Mg-Hf co-doped wurtzite AlN with 16.7% Mg and 16.7% Hf on the cation sites, (0001) epitaxial film, +3% biaxial strain, alloy modeled by one Al$_{32}$Mg$_{8}$Hf$_{8}$N$_{48}$ SQS / GGA-PBEsol (remark: the same calculation in r2SCAN+rVV10 missed its lab check) / electromechanical coupling coefficient k_t² 43.6 %
Mg-Hf co-doped wurtzite AlN with 8.33% Mg and 8.33% Hf on the cation sites, (0001) epitaxial film, 0% biaxial strain, alloy modeled by one Al$_{40}$Mg$_{4}$Hf$_{4}$N$_{48}$ SQS / r²SCAN (remark: the same calculation in r2SCAN+rVV10 missed its lab check) / electromechanical coupling coefficient k_t² 10.5 %
Mo(110) clean surface, reaction C5H5* → C5H4* + H* (ligand's decomposition on a metal; following CpH → C5H5* + H), 1.12 nm² slab cell / r2SCAN+rVV10 / q$_{B}$(reacting H, TS) -0.12 e
reaction NiCp2* → Ni(cyclo[CCHCHCHCH])(Cp)* + H* on Ni/Si-terminated NiSi(111) / rev-vdW-DF2 (remark: this method missed its lab check) / activation energy (E$_{a}$) relative to the adsorbed reactant state 0.97 eV / E$_{a}$,app (from the gas-phase reactant) -0.93 eV
thermal ALD process for NiSi$_{2}$ with Ni(PF$_{3}$)$_{4}$ as the first precursor and SiH$_{3}$CH$_{3}$ as the second reactant on Si-terminated NiSi$_{2}$(111), doses: 10 Pa for 2 s then 100 Pa for 10 s, with 5 s purges / a mean-field microkinetic model on r2SCAN+rVV10//rev-vdW-DF2 (worse than guessing on published processes) (remark: this model missed its lab check; saturation is unsure, as dense layers rebuild the surface; no growth of NiSi2, with solid SiC favoured; that may be false, as this functional puts deposition too far uphill) / net growth per cycle (GPC) of Ni at 100 °C 0.00 atoms/nm² / net growth per cycle (GPC) of Si at 100 °C 0.00 atoms/nm² / net growth per cycle (GPC) of Ni at 200 °C 0.00 atoms/nm² / net growth per cycle (GPC) of Si at 200 °C 0.00 atoms/nm² / net growth per cycle (GPC) of Ni at 300 °C 0.00 atoms/nm² / net growth per cycle (GPC) of Si at 300 °C 0.00 atoms/nm²
amorphous SiO2 with 4.1 OH per nm², reaction O-H* + WCl5 → O-WCl4* + HCl at a full inhibitor layer of bis(dimethylamino)dimethylsilane (bound by SiMe2(NMe2)2 + H* → SiC4H12N* + C2H7N; 2.1 per nm²), 1.45 nm² cell, gas at 10 Pa / transition-state theory on rev-vdW-DF2//r2SCAN+rVV10 (remark: not checked against measurements; an unconfirmed saddle; one patch of a glass that a learned potential made; the slab has a lower form; with estimated vibrations) / log10(net TOF / s⁻¹) at 250 °C, without competing reactions -3.1 / log10(net TOF / s⁻¹) at 400 °C, without competing reactions -2.5 / log10(net TOF / s⁻¹) at 550 °C, without competing reactions -2.0
Co(CO) on the mixed cobalt/silicon-terminated CoSi (100) surface / rev-vdW-DF2 / Bader charge on the adsorbate (net) -0.52 e / Δφ on adsorption at 1.17 nm² per adsorbate 0.18 eV / largest harmonic frequency of the adsorbed species 1811 cm-1
a 2-atom Cu cluster on bare Si0.5Ge0.5(100), with buckled dimers (p(2×2)), lowest form found, unreacted with the surface / GGA-PBEsol (remark: the same calculation in r2SCAN+rVV10 missed its lab check; an atom lies within the surface) / average adatom–adatom binding energy per atom of the cluster, isolated-adatom reference (positive = attractive) 0.38 eV / energy to remove one atom from the cluster as an isolated adatom 0.76 eV / formation energy per metal atom (reference: bulk metal) 0.77 eV / per-atom atomisation energy of the adsorbed cluster into gas-phase atoms, leaving the clean slab 3.30 eV
unsupported 6-cation-layer Hf$_{0.5}$Zr$_{0.5}$O$_{2}$ (100) slab cleaved from the centrosymmetric orthorhombic Pbcn phase, Miller indices referred to a 4.9 × 5.7 × 5.2 Å cell, alternating Hf and Zr planes, under -1.5% biaxial strain, clean surfaces / r2SCAN+rVV10 (remark: not checked against measurements; it may have no barrier to the lower form; only metastable) / surface stress σ$_{s}$ parallel to the 5.13 Å side of the cell (+ tensile, − compressive) 2.22 N/m / diagonal component of the surface stress tensor perpendicular to the 5.13 Å lattice vector (tension taken as positive) 5.77 N/m / magnitude of the surface stress f$_{xy}$ (x along the 5.13 Å cell edge) 0.02 N/m
W(110) bearing 0.9 terrace I per nm², etch step *WI3 + *I → WI4(g) (the W is an adatom, and takes I from the terrace), lateral cell area of 1.13 nm² / r2SCAN+rVV10 (remark: the initial surface has a lower form; the open-shell product is less sure) / zero-point correction to the reaction energy to the separated products -0.03 eV
adsorbed Al(CH$_{3}$)$_{2}$ on Ni(111) / RPBE//rev-vdW-DF2 (remark: the same calculation in rev-vdW-DF2 missed its lab check; some starts fell apart, so it may be short-lived) / formation energy with Al(s), CH$_{4}$(g) and H$_{2}$(g) as reference states 0.68 eV
IrAl [No. 221], anti-site disordering, degree of long-range order η = 0.75, 1 for perfect order, 0 for a random alloy, no lattice vibrations, isotropic average / r2SCAN + Kubo-Greenwood on PBEsol geometries (remark: not checked against measurements; spin-orbit coupling, which is left out, would probably raise it; a cell changed shape, which a film might not allow) / ρ$_{0}$ 230 μΩ·cm